InSb (space group F-43m) doped with 9.0×10²⁰ cm⁻³ Zn occupying 6.25% of the In sublattice, periodic impurity array (q = 0), undoped r2SCAN+rVV10 latt. params., w/o SOC by HSE06 on r²SCAN geometries (remark: not checked against measurements) -> zone-folding-corrected Fermi velocity ratio vF(doped)/vF(undoped band) 1, unfolded-band spectral weight at kF 97 %, zinc admixture in the band at the Fermi energy 1.7 %, replaced-atom character of the undoped band at the Fermi surface 1.3 %
alpha-Al2O3 (R-3c), C on Al's site, charge -1, no free-carrier scattering, 1e20 defects/cm³ by r²SCAN + T-matrix and Boltzmann transport (remark: this method missed its lab check on dopants that give free carriers) -> average phonon-defect scattering rate at 2 THz due to the mass difference only 0.021 ns⁻¹, average phonon-defect scattering rate at 3 THz due to the mass difference only 0.11 ns⁻¹, average phonon-defect scattering rate at 4 THz due to the mass difference only 0.35 ns⁻¹, average phonon-defect scattering rate at 6 THz due to the mass difference only 2.1 ns⁻¹, average phonon-defect scattering rate at 8 THz due to the mass difference only 9.9 ns⁻¹, average phonon-defect scattering rate at 12 THz due to the mass difference only 17 ns⁻¹